r2SCAN+rVV10//rev-vdW-DF2 gives the CCCHCO adsorbate on Ir(100) (remark: the same calculation in rev-vdW-DF2 missed its lab check) a ΔEf (vs. CH4(g), H2O(g), H2(g)) of 5.05 eV.

r2SCAN on HSE06 geometries gives Ba on Hf's site next to Ti on Hf's site in monoclinic HfO2 (space group P21/c) (charge -3, spin 1/2, about C1 symmetry, nucleus: Hf with 7 O at 2.01 to 2.26 Å, 3.84 Å from the atom with the most spin) a net spin within the atom's Voronoi cell of 0.006 electrons.

r2SCAN+rVV10//rev-vdW-DF2 gives AlH3(N(CH3)3) adsorbed on Al-terminated NiAl(100) (remark: the same calculation in rev-vdW-DF2 missed its lab check) an E_ads (negative if bound) of -3.17 eV and an E_form using solid Al and CH4, NH3 and H2 gases as references of -0.24 eV.

r2SCAN gives a Zn atom (bonded to 4 O; 2.35 Å from the defect) at an O vacancy holding one H (charge -1; as H on metal; the missing O was bonded to 2 In, 1 Ga and 1 Zn; nearest metals Ga at 2.1 Å, In at 2.1 Å, Zn at 2.5 Å, In at 2.5 Å and In at 3.6 Å) in amorphous 3:2:1 indium-gallium-zinc oxide (remark: not checked against measurements; a learned potential made the glass; metals trap two of the electrons, and in HSE06 such forms are almost never as stable as charge +1; includes a lasting rearrangement of the glass; without the cell's charged background, about 0.2 eV higher per unit of positive charge; with the core hole its sign may differ) a Zn 1s binding energy shift in the initial-state approximation, relative to the Zn mean in the pristine film of 0.39 eV and a defect-induced initial-state shift in the Zn 1s binding energy of the same atom of 0.14 eV.

r2SCAN+rVV10 gives atomic N adsorbed on GaN(0001), with three Cl for every four top Ga atoms (coverage 0.95 per nm²) (remark: the slab has an unscreened polarization field; at best metastable, as a reacted form is lower in r2SCAN+rVV10; a bond of the surface opens) a shortest bond from adsorbate N to surface Ga of 1.90 Å and a shortest interfacial N–N bond (adsorbate–surface) of 1.35 Å.

r2SCAN+rVV10 gives the band of the Al-O stretch of OH bonded to two Al (3 modes per cell) at the reacting site after the step O-H* + HfI4 → O-HfI3* + HI on hydroxyl-terminated α-Al2O3(0001) (15.3 μ-OH/nm²) (1.4 nm² cell) (remark: not checked against measurements; the product may have lower forms; less sure, as it couples to atoms that were held) an integrated IR absorption intensity per cell, polarised along the surface normal of 27 km/mol.

r2SCAN+rVV10 gives a shorted thin-film capacitor of wurtzite-structured Al0.67Sc0.33N(0001) with Ti-terminated TiN(111) as top and bottom electrodes (8 cation planes thick, ordered alloy with zigzag chains of the rarer cation, rock-salt TiN strained to fit the film, abrupt single-domain model, with W in place of the metal of the electrode's first plane at its top interface, polarized away from the top interface, planes counted from the interface that the polarization points away from) (remark: not checked against measurements; the electrode is strained by up to 5.6%; an electrode reconstructed) a DOS at the Fermi level in cation layer 1 of 0.043 per eV per cation, a DOS at the Fermi level in cation layer 2 of 0.0054 per eV per cation, a DOS at the Fermi level in cation layer 3 of 0.00059 per eV per cation, a DOS at the Fermi level in cation layer 4 of 9.5e-05 per eV per cation, a DOS at the Fermi level in cation layer 5 of 0.00026 per eV per cation and a DOS at the Fermi level in cation layer 6 of 0.0011 per eV per cation.

rev-vdW-DF2 gives Ru on one Si site 0.3 Å below the Si-terminated C49-TiSi2(021) surface (axes a < c < b) (remark: this method missed its lab check on pure metals; the real surface would probably be partly covered by its own adatoms) an E_sub (Ru replacing Si, solid Ru and Si as references) of 0.83 eV and a ΔE_seg (this site minus the equivalent site at 5.1 Å depth) of 0.00 eV.

r2SCAN+rVV10 gives a freestanding (001)-oriented monoclinic Hf0.5Zr0.5O2 (P21/c) thin film with a thickness of 6 cation layers (Hf and Zr in alternate planes, 2×1 cell, bare, doped with 2 La for Hf and 1 O vacancy per 53 Å² cell, dopants in the middle layers) (remark: not checked against measurements) an energy of solution of lanthanum from hexagonal La2O3, forming monoclinic HfO2 of 0.456 eV per La.

r2SCAN gives an O atom (bonded to 1 In and 2 Ga; to 1 In and 3 Ga without the defect; 2.10 Å from the defect) at an O vacancy holding two H (charge 0; as two H on metals; the missing O was bonded to 1 In, 1 Ga and 2 Zn; nearest metals Zn at 1.9 Å, Zn at 2.0 Å, In at 2.2 Å, Ga at 2.3 Å and Ga at 3.6 Å) in amorphous 1:4:1 indium-gallium-zinc oxide (remark: such values missed their lab check; a learned potential made the glass; includes a lasting rearrangement of the glass) a C_Q(¹⁷O) of 5.65 MHz and an EFG tensor asymmetry of 0.58.

r2SCAN predicts that interstitial N paired with Ta substituting for Mo in Mo (molybdenum) (space group No. 229) (108-site supercell, 2.19 Å apart, sharing 4 host neighbours, N beside 5 Mo) (remark: not checked against measurements) has a pair binding energy (positive when binding is favorable) of 0.254 eV.

r2SCAN gives an O atom (bonded to 1 Ga and 2 Zn; to 1 Ga and 3 Zn without the defect; 2.14 Å from the defect) at an O vacancy (charge +2; the missing O was bonded to 2 Ga and 2 Zn; nearest metals Zn at 2.1 Å, Ga at 2.2 Å, Ga at 2.5 Å, Zn at 2.6 Å and Zn at 3.1 Å) in amorphous Ga-Zn-O with Ga:Zn = 1:2 (remark: such values missed their lab check; a learned potential made the glass; includes a lasting rearrangement of the glass) a C_Q(¹⁷O) of 4.07 MHz and an EFG tensor asymmetry of 0.45.

ωB97M-V/SMD//B3LYP-D4 with 12 explicit outer waters plus a DLPNO-CCSD(T) correction found without them gives the reaction [Au(NO3)(H2O)] + NO3⁻ ⇌ [Au(NO3)2]⁻ + H2O in aqueous solution (ligand, in any protonation state: nitrate) (remark: the same calculation in ωB97M-V/SMD missed its lab check; the method's mean absolute error on like measurements is 2.3 log units) a log10 of the complex formation constant at 25 °C of -2.3.

r2SCAN with semicore states gives an O atom (bonded to 1 Ga and 2 Zn at 1.79 to 2.06 Å) in amorphous Ga-Zn-O with Ga:Zn = 1:1 (defect-free, quenched sample 5) (remark: such values missed their lab check; a learned potential made the glass) a C_Q(¹⁷O) of -4.67 MHz.

DD-PBE0 on HSE06 geometries predicts that the B–vacancy complex (B_Ga–V_Ga) in zincblende gallium monoarsenide (space group No. 216) (charge -2, spin 1/2, about Cs symmetry, nucleus: Ga with 4 As at 2.45 to 2.49 Å, 5.76 Å from the atom with the most spin) (remark: the isotropic part lacks core polarization) has an A_iso(⁶⁹Ga) of 33.1 MHz and a ⁶⁹Ga anisotropic hyperfine parameter b (A∥ = a + 2b) of 5.23 MHz.

rev-vdW-DF2 gives a parallel bilayer of CdI2 midway between AbC AbC and AbC BcA stacking (sites lettered from the bottom, anions in capitals) (remark: not checked against measurements; sensitive to the choice of valence shells) a relative energy with respect to AbC AbC stacking of 18.96 meV per unit cell and a spacing of the atomic planes bounding the van der Waals gap of 3.563 Å.

r2SCAN on r2SCAN+rVV10 geometries gives a surface O atom (bonded to 2 La, and to Ta of the adsorbate; level with the adsorbate-free surface's top heavy atom) beside the adsorbed product of the step O-Ta(NMe2)4* + H2O → O-Ta(NMe2)3(OH)* + HNMe2 (earlier: Ta(NMe2)5 binds at O-H and loses NMe2 as HNMe2) on (0001) face of hexagonal-phase La2O3 after hydroxylation, with OH at an areal density of 10.0 nm⁻² (coverage 0.83 per nm²) (remark: one of several forms of this termination; the surface is metastable, as it has a lower form; the product may have lower forms; a little less sure, as it converged slowly) a Bader charge of O with the core hole (hole charge included) of -0.78 e.

optB88-vdW on rev-vdW-DF2 geometries predicts that an ordered monolayer of the thiol C2H6S (R-SH → RS* + ½ H2, R = ethyl) on uncoated RuAl(110) substrate (3.99 molecules per nm², 1 per cell) (remark: not checked against measurements; r2SCAN+rVV10's magnetism here may be an artefact) has a ΔE_rxn per molecule (vs uncoated surface + gas, negative if favourable) of -2.23 eV.

r2SCAN predicts that an O atom (bonded to 1 In and 3 Zn; 3.52 Å from the defect) at an O vacancy with one H 2.2 Å away (charge -1; as H on metal; the missing O was bonded to 1 In, 1 Ga and 1 Zn; the metals nearest to the vacant site are In at 1.6 Å, Ga at 1.7 Å, Zn at 2.5 Å, Zn at 2.7 Å and Ga at 3.7 Å) in InGaZnO4 (amorphous) (remark: such values missed their lab check; a learned potential made the glass; metals trap two of the electrons, and in HSE06 such forms are almost never as stable as charge +1) has a C_Q(¹⁷O) of 1.43 MHz and an EFG tensor asymmetry of 0.62.

r2SCAN+rVV10 gives the reaction P(SiH3)3(g) → P(SiH3)2* + SiH3* (dissociative adsorption; P(SiH3)2 goes to the Ge adatom and SiH3 to the Ge rest atom) at an adatom and the nearest rest atom (bare Ge and bare Ge) on clean Ge(111)-(2×2) adatom reconstruction (1.66 nm² cell) a bond distance of the new P-Ge bond in the product state of 2.34 Å and a bond distance of the new Si-Ge bond in the product state of 2.38 Å.

r2SCAN gives a-In-Al-Zn-O (In:Al:Zn = 3:1:2) containing an H_i defect (mean over sites) (remark: a learned potential made the glass; not checked against measurements; some of its traps are shallow in r2SCAN, and may ionise in a larger cell) a reaction energy ΔE for converting the hydride to OH beside two trapped electrons in the -1 charge state of -0.49 eV.

RPBE ΔSCF on r2SCAN+rVV10 geometries predicts that a C atom (bonded to O, and to 3 Co of the surface) of intact adsorbed CO on pristine Co(0001) (coverage 1.19 per nm²) has a C 1s BE (vs. EF, one-point calibration to experiment) of 285.13 eV.

PBEsol on r2SCAN geometries predicts that the recoil ejection of N from the surface of freestanding 1L h-BN (kick 25° from the outward normal at a random open azimuth to the N atom, which has 3 N-B bonds to the surface and is outermost, 4.06 nm² cell at 0 K) (remark: not checked against measurements) has an unrelaxed binding energy of N (cost of removal as a neutral atom, all atoms fixed) of 13.56 eV.

rev-vdW-DF2 predicts that the band of the N-H stretch of NH bonded to two Si (one mode per cell) at the reacting site before the step N-H* + SiMe3(NMe2) → N-SiMe3* + HNMe2 on NH2/NH-terminated amorphous Si3N4 (4.3 NH2/nm², 4.3 NH/nm²) (1.2 nm² cell) (remark: not checked against measurements; one small patch, and a learned potential made the glass) has an integrated IR absorption intensity per cell, polarised along the surface normal of 1.1 km/mol.